Simulation summary

## MnPTe3 (C2/m, no. 12)
DFT (LDA) results
remark: doubtful: it includes the strain energy of another functional's geometry
formation enthalpy: 0.1 eV atom⁻¹

## PdMoSe4 (P2/m)
r²SCAN+rVV10 results
crystallographic density D_x: 6.782 g/cc
average nearest-neighbor distance: 2.525 Å
length of lattice vector a: 5.600 Å
b lattice parameter: 3.513 Å
unit-cell edge length c: 6.453 Å
β (conventional cell): 91.82 °

## ordered HgS0.5Se0.5 (P4/mmm, no. 123)
DFT (LDA) results
density of states N(E) averaged over approximately E_F ± 0.2 eV: 0.485 states/eV per atom
average v_F: 6.230 10⁵ m/s

## InAuO (indium gold oxide) (Cmme, no. 67)
DFT-PBE results
volume: 22 Å³/atom